First-principles data

Task: estimate the B3LYP-D4/C-PCM result for the second transition state in the aqueous cleavage of the Si-N bond of Si(NH2)3-NHSi(CH3)3 (a cluster model of SiCN) by water (helped by H3PO4) (3 further explicit waters, etchant at 1 mol/L, associative path; at this point: 2 H transfers).
Answer: magnitude of the imaginary vibrational frequency 846 1/cm